formula & symmetry & system & method & remark & result \\
\hline
amorphous In-Ga-Zn oxide (In:Ga:Zn = 1:1:2) & - & Zn atom (bonded to 4 O at 1.94 to 2.09 Å), defect-free, quenched sample 6 & r2SCAN with semicore states & such values missed their lab check; a learned potential made the glass; the sign means little, as η is near 1 & quadrupole coupling C_Q of ⁶⁷Zn 9.4 MHz \\
low-density amorphous InGaZnO$_4$ (5.24 g/cm³) & - & O atom (bonded to 2 In and 1 Ga; 2.86 Å from the defect) at an O vacancy holding two H (charge +2; as one H on metal and a hydroxyl; the missing O was bonded to 2 Ga and 1 Zn; nearest metals Ga at 1.9 Å, Ga at 1.9 Å, Zn at 2.6 Å, In at 3.6 Å and Ga at 3.8 Å) & DFT-r2SCAN & such values missed their lab check; a learned potential made the glass & quadrupole coupling C_Q of ¹⁷O 4.36 MHz; field-gradient asymmetry η 0.81 \\
one Au atom on free-standing monolayer 1H-MoSe2 with two neighbouring empty Se columns & - & - & rev-vdW-DF2 on r2SCAN+rVV10 geometries & not checked against measurements & barrier to pass through the sheet from where it lands 2.07 eV \\
H-covered (0001) surface of the 4H polytype of SiC, with bilayer steps & - & reaction Cl(g) + H* → HCl(g) (abstraction by a radical) at a surface C atom at a step's edge, 2.62 nm² cell & RPBE//r2SCAN+rVV10 & r2SCAN+rVV10 missed its lab check on barriers; a barrierless path may exist; a higher saddle may lie on the way; other bonds change too & activation barrier (from the start of the path) 0.63 eV; transition-state energy (relative to the separated reactants) -0.07 eV; reverse barrier (from an intermediate) 0.61 eV; overall barrier (largest rise from any state to a later one, desorption included) 0.76 eV \\
OH-terminated β-Ga$_2$O$_3$(010) with 5.8 terminal and 5.8 bridging hydroxyls per nm² & - & C atom (in C9H24HfN3; bonded to 3 H and N; one of 3 alike) of the adsorbed product of the step O-H* + Hf(NEtMe)4 → O-Hf(NEtMe)3* + HNEtMe, coverage 0.73 per nm² & r2SCAN on r2SCAN+rVV10 geometries & the product may have lower forms & Bader charge of C (ground state) 0.41 e; Bader charge of C (with the core hole, counting its charge) -0.79 e; adsorbate's gain of Bader electrons with the core hole (which overstates the charge transfer) 0.11; range of the initial-state C 1s shifts over the like atoms (highest less lowest) 0.27 eV \\
baddeleyite (ZrO$_2$) & - & (N$_\text{O}$–Ta$_\text{Zr}$) defect complex, charge 0, at a 4-fold site of O, C1 symmetry & RPBE at r2SCAN's lattice & - & bond length N-Ta (at the defect) 1.991 Å \\
Ru(CH$_2$CHCH$_2$)$_2$* + O* → Ru(CH$_2$CHCH$_2$)(CH$_2$CCH$_2$)* + OH* on Ru(0001) & - & - & RPBE//rev-vdW-DF2 & this method puts whole depositions too far uphill & reaction energy (each species adsorbed separately) 0.35 eV \\
AuAl intermetallic & P2$_1$/m & anti-site disordering, long-range order parameter 0.76, where 1 is ordered and 0 random & r2SCAN on PBEsol geometries & the perfect host distorts too; a cell changed shape, which a film might not allow & rough share of the projected density of states at the Fermi level (on Al) 26 %; rough share of the projected density of states at the Fermi level (on Au) 74 % \\
Si$_3$N$_4$ & - & N primary knock-on atom (PKA), β-Si3N4 structure, off the threefold axes, bonded to 3 Si, 182-atom cell at 0 K, kicked about 3° off [10-10], 74° from pointing at a bonded neighbour, on a line that passes 0.2 Å from the N atom 4.2 Å ahead, one trajectory after a recoil of 20.6 eV & r2SCAN molecular dynamics & - & time of the highest potential energy 27.3 fs; distance of the struck atom from its site (at the highest potential energy) 2.72 Å; closest N-N approach in the cell 1.39 Å; closest N-Si approach in the cell 1.52 Å; closest Si-Si approach in the cell 2.61 Å \\
bond scission in a free AsH(SiH$_3$) molecule to form AsH and SiH$_3$ & - & - & CCSD(T)//ωB97X-D3(BJ) & not checked against measurements & bond dissociation energy at 0 K 2.51 eV \\
a single Cu adatom on Mo(110) with Ni in a quarter of its top layer & - & - & r2SCAN+rVV10 & not checked against measurements; the program warned about an electronic state; the added element's arrangement is assumed & hopping diffusion barrier in the easiest direction 0.564 eV \\
planar-constrained hexagonal h-Al$_{0.67}$Sc$_{0.33}$N with 8.33% of the cations replaced by La & - & clamped to the wurtzite phase's (0001) plane at +3% biaxial strain, one quasi-random Al28Sc16La4N48 cell & DFT-PBEsol & not checked against measurements & lattice constant a 3.433 Å; lattice constant c 4.507 Å \\